Computed values

Task: estimate the r²SCAN result for the (110) surface of Mg3Sc4Rh (space group P4/mmm) (11.5 Å film).
Answer: surface energy γ 1.16 J/m2

Q: What does r²SCAN give for neutral antisite Zn on the Te sublattice in Cu2ZnGeS3Te (space group Cm) (supercell of 32 atoms)?
A: The avg. 1NN radial relaxation around the defect (+ outward, − inward) is -0.022 Å and the maximum atomic displacement in the host lattice is 0.207 Å.

Task: estimate the r²SCAN+rVV10 result for Na2CdBr4 (space group Cmmm).
Answer: computed max. energy gap near EF 3.744 eV and computed HOMO-LUMO energy gap ΔEHL 3.744 eV

Task: estimate the HSE result for Mg6SeS5 (space group Pm).
Answer: electron band mass 0.26 mₑ

Q: What does GGA-PBEsol give for substitutional Ge on the Al site (12-fold site) in Sr3Al11 (space group C2/m) (1-in-22 replacement) (remark: doubtful: it relaxed to a cell whose proportions differ from the given one's by over 8%)?
A: The DOS within ~0.4 eV of EF is 0.342 states/eV per atom.

Task: estimate the r²SCAN result for Ta16Nb4C15S (space group Cm).
Answer: DOS within ~0.4 eV of EF 0.338 states/eV per atom

Task: estimate the HSE result for substitutional Nb on the Ti site in TiCuSn4 (space group P4/mcc) (1-in-4 replacement).
Answer: DOS within ~0.4 eV of EF 0.474 states/eV per atom

Q: What does GGA-PBEsol give for substitutional Mo on the Fe site in CsCl-type FeSi (1-in-16 replacement)?
A: The DOS within ~0.4 eV of EF is 0.362 states/eV per atom.

Task: estimate the HSE result for substitutional Na on the Li site (next to 4 Li and 4 Si) in Li2MgSi (space group F-43m) (1-in-32 replacement).
Answer: computed max. energy gap near EF 0.443 eV and computed HOMO-LUMO energy gap ΔEHL 0.443 eV

Q: What does HSE give for a sheet of CrOCl (space group Pmmn) (1 layer)?
A: The computed band gap is 3.34 eV.
In the lab, bulk CrOCl (Pmmn) shows a band gap of 2.8 eV (bulk).

Task: estimate the rVV10 result for a sheet of 16H polytype of CdI2 (space group P63mc) (2 layers).
Answer: cleavage energy Ecl 0.28 J/m2

Task: estimate the r²SCAN result for a neutral Ni interstitial in Ni4Ag3In3 (space group P-3m1) (30-atom cell).
Answer: DOS within ~0.4 eV of EF 0.544 states/eV per atom

Q: What does v2-sregTM give for a (100) film of Ta3V2C5 (about 9 Å thick ({211} on the underlying cubic axes), with Hf for the outermost Ta)?
A: The DOS within ~0.2 eV of EF is 0.502 states/eV per atom.

Q: What does GGA-PBEsol give for Y3PtPd2In3 (space group P-62m)?
A: The volume per atom is 21.2 Å3/atom.

Q: What does r²SCAN give for substitutional Al on the Mg site (site 2 of 4) in Ca3Mg7Ag4 (space group C2/m) (1-in-21 replacement)?
A: The energy of substitution is -0.05 eV.

Task: estimate the r²SCAN+D3(BJ) result for As substituting for S (next to 3 Mo) in TiMo3S2Se6 (space group Cm) (1 in 4).
Answer: energy of substitution 1.94 eV